| formula | symmetry | theory | bulk modulus under hydrostatic pressure [GPa] |
|---|---|---|---|
| ordered Mg0.25Zn0.75Se | P-43m | r2SCAN, under hydrostatic pressure | 61 |
| CuMn3Y2 | R-3m | r2SCAN+rVV10, under hydrostatic pressure | 63 |
| B3P5W | P6_3mc | r2SCAN, under hydrostatic pressure | 163 |
| AlO3Sc | R3c | r2SCAN, under hydrostatic pressure | 188 |
| perovskite F3KNi | - | r2SCAN, under hydrostatic pressure | 86 |
| AgC4CaLi | P1 | r2SCAN, under hydrostatic pressure | 27 |